Calculated properties

BiSb<sub>3</sub>S<sub>3</sub>Te<sub>3</sub>, substitutional tin impurity at the antimony site (site 2 of 3) in a sheet, substituted fraction x = 1/6 by HSE06 → calculated energy of the lowest unoccupied state relative to the highest occupied state 0.000 eV
molybdenum diarsenide (MoAs<sub>2</sub>) (space group C2/m, No. 12), substitutional tantalum impurity at the molybdenum site, doped with 25% tantalum by GGA-PBEsol → density of states N(E) averaged over approximately E<sub>F</sub> ± 0.4 eV 0.421 states/eV per atom